Compound	Functional	Calculated smallest direct gap [eV]	expt.
beta-BaCu₂S₂	GGA-PBEsol	0.376	BaCu2S2 (α, Pnma): band gap 2.3 eV